r2SCAN+rVV10 gives Ca₃RhSb₂ in Pnma a mean formation energy of a set of vacancies of 1.74 eV.

r2SCAN meta-GGA gives Zr₂CoNi₆ in C2/m a mean formation energy of a set of vacancies of 1.77 eV.

r2SCAN meta-GGA gives SmMg₂Si₂ in P4/mmm a mean formation energy of a set of vacancies of 1.22 eV.

r2SCAN meta-GGA predicts that MgRhBi2 in P-3m1 has a mean formation energy of a set of vacancies of 1.19 eV.

r2SCAN meta-GGA predicts that Sc₆Fe₂In in Immm has a mean formation energy of a set of vacancies of 1.37 eV.

r2SCAN meta-GGA predicts that WSi in P4/nmm has a mean formation energy of a set of vacancies of 2.96 eV.

r2SCAN meta-GGA predicts that Sr₂ZnAl₃ in Cm has a mean formation energy of a set of vacancies of 1.37 eV.

r2SCAN meta-GGA predicts that D019 Ni₃In has a mean formation energy of a set of vacancies of 1.17 eV.

r2SCAN meta-GGA gives PrAgAl in Imm2 a mean formation energy of a set of vacancies of 1.67 eV.

r2SCAN meta-GGA predicts that MoCr₇ in R3̄m has a mean formation energy of a set of vacancies of 2.72 eV.

r2SCAN+rVV10 predicts that SrPb2Bi in P4/mmm has a mean formation energy of a set of vacancies of 0.61 eV.

r2SCAN meta-GGA gives LaCo₂Ge₂ in I4/mmm a mean formation energy of a set of vacancies of 1.93 eV.

r2SCAN meta-GGA predicts that BaAl₃Si in I4mm has a mean formation energy of a set of vacancies of 0.82 eV.

r2SCAN meta-GGA predicts that PdGa5 in I4/mcm has a mean formation energy of a set of vacancies of 0.45 eV.

r2SCAN meta-GGA gives CaNi₃Ga₂ in P6/mmm a mean formation energy of a set of vacancies of 1.26 eV.

r2SCAN meta-GGA gives CoGa₂ in P4/mmm a mean formation energy of a set of vacancies of 0.95 eV.

r2SCAN meta-GGA gives Ni₃Cu₂Al in P3̄m1 a mean formation energy of a set of vacancies of 1.60 eV.

r2SCAN meta-GGA predicts that AcMgIn₂ in Pnma has a mean formation energy of a set of vacancies of 1.45 eV.

r2SCAN meta-GGA predicts that ScAgSn in P6̄2m has a mean formation energy of a set of vacancies of 0.98 eV.

r2SCAN meta-GGA predicts that YMn₆Ge₆ in P6/mmm has a mean formation energy of a set of vacancies of 1.78 eV.

r2SCAN meta-GGA gives Hf₂Fe₃Si in P6₃/mmc a mean formation energy of a set of vacancies of 2.99 eV.

r2SCAN meta-GGA gives SrCu₂Zn₃ in P6/mmm a mean formation energy of a set of vacancies of 0.99 eV.

r2SCAN meta-GGA gives DyCd₈ in I4/mmm a mean formation energy of a set of vacancies of 0.43 eV.

r2SCAN meta-GGA gives LiNiBi₂ in P3̄m1 a mean formation energy of a set of vacancies of 0.92 eV.

r2SCAN meta-GGA gives TbFe₂Al in P3̄m1 a mean formation energy of a set of vacancies of 1.61 eV.

r2SCAN meta-GGA predicts that Ba3Zn2Al in C2/c has a mean formation energy of a set of vacancies of 1.05 eV.

r2SCAN meta-GGA predicts that NbRhSi in Pnma has a mean formation energy of a set of vacancies of 2.75 eV.

r2SCAN meta-GGA predicts that Co₂TiGe in Fm3̄m has a mean formation energy of a set of vacancies of 1.13 eV.

r2SCAN meta-GGA gives TaMnAl in Imma a mean formation energy of a set of vacancies of 2.87 eV.

r2SCAN meta-GGA gives Cu₈Si in Cmcm a mean formation energy of a set of vacancies of 0.83 eV.

r2SCAN meta-GGA gives Cu7Si in Fm-3m a mean formation energy of a set of vacancies of 0.75 eV.

r2SCAN meta-GGA predicts that YSi3 in Cmcm has a mean formation energy of a set of vacancies of 1.59 eV.